Calculated properties

## regular Hf-O bond near the interface of HfO2/nitrided SiO2 on Si(001), 1.1 Å into the amorphous SiO2 from interface 2, the first interface of SiO2 with HfO2, total charge 0, reaction: Hf-O + HF → Hf-F + H-O
r2SCAN meta-GGA results
remark: one path at one site in one model; may include a change elsewhere in the stack; the end is hardly a minimum; not checked against measurements
final-state energy on the reaction path, measured from the unreacted neutral site and isolated HF: 1.31 eV